We ran PET-OMat-S (machine-learned potential) on Bi2GaO6Ru (#123) (under an applied pressure of 8 GPa) and found that its cell volume per atom is 12 A^3/atom. We ran HSE06 on HfO9Sr3Ti2 (#123) and found that its calculated min. direct gap is 3.487 eV. When AgCuI2 (#156) is calculated with PBEsol, the elastic stiffness constant C33 is 69.30 GPa and the elastic stiffness constant C44 is 8.15 GPa. When Hf2O8TiW (#12) (biaxially strained by -0.8% in the (010) plane) is calculated with PBE, the energy relative to the unstrained structure is 1.917 meV atom⁻¹ and the average in-plane normal stress (+ tensile, − compressive) is -2.758 GPa. When Al11PtTa4 (#21) is calculated with MACE-MPA-0 (machine-learned potential) (remark: without LO-TO splitting), the top zone-centre optical mode is 381 cm-1. We ran rigid-ion Morse (force field) on Ba2O6SnZr (#123) (under uniaxial strain of -3% in the [001] direction) and found that its cell volume per atom is 14 A^3/atom. When AlCNb2 MAX phase (#194) is calculated with r²SCAN, the ΔEf is -0.6 eV per atom. We ran r²SCAN on FeHf6STe (#174) and found that its density ρ is 12.58 g cm⁻³, its length of lattice vector a is 7.537 Å, its cell length c is 3.452 Å and its mean Hf-site bond distance (CN = 2) is 2.624 Å. When As2AuCoSi2 (#160) is calculated with MACE-MPA-0 (machine-learned potential), the softest optical mode frequency at q = 0 (negative if unstable) is -49.06 cm-1. When InNbO6Pb2 (#123) is calculated with HSE06, the calculated min. direct gap is 2.750 eV. We ran LDA on wurtzite AlN (P63mc) (on the lattice of GaN) and found that its calculated band gap is 3.8 eV. When unstrained AlN (2H, P63mc) is measured, the band gap is 6.2 eV (300 K). When CaPbTi2O6 (P4/mmm) (at 2 GPa) is calculated with PBEsol, the calculated band gap is 1.5 eV.